With LAK on r²SCAN geometries, we obtain for a Zn atom (bonded to 4 O at 1.94 to 2.11 Å) in underdense amorphous InGaZnO4 of density 4.75 g/cm³ (quenched, defect-free, sample ID 6) (remark: such values missed their lab check; a learned potential made the glass; the sign means little, as η is near 1) a nuclear quadrupole coupling constant C_Q of ⁶⁷Zn of -21.8 MHz.